Calculations on Sr on Hf's site next to Ta on Hf's site in HfO2 (Pca21) with r²SCAN (remark: some electrons of Sr_Hf–Ta_Hf(-4) may be the host's own) yield an E_b (Sr_Hf′′ + Ta_Hf′′ → (Sr_Hf–Ta_Hf)′′′′, > 0 is attractive) of -0.07 eV.